Calculated properties

| crystal | space group | theory | ΔE_mix vs. P-4m2 InBAs2 and P-4m2 InBP2 [meV/atom] |
|---|---|---|---|
| As1 B1 In1 P1 | #24 | PBE | 0.090 |